- orthorhombic CaTa2N4 in Cmcm, orthorhombic: r²SCAN formation energy -1.39 eV per atom
- monoclinic ZrWAl6 in C2/m, monoclinic: r²SCAN mean surface energy of the equilibrium shape 1.613 J/m², flatness of the equilibrium shape 1.02, elongation of the equilibrium shape 1.08, sphericity of the equilibrium shape 0.91, formation energy of a 5 nm particle -0.125 eV per atom
- triclinic Ca4Zr4Ge7RuO28 in P1, triclinic: r²SCAN volume 13.5 Å³ per atom
- orthorhombic SrPd2Zn4 in Pnma, orthorhombic: r²SCAN calculated band gap 0.00 eV